Computed values

* fluorite-type CoSi2 (Fm-3m): DFT (PBEsol) (remark: doubtful) density of states within about 0.4 eV of the Fermi level 0.324 states/eV per atom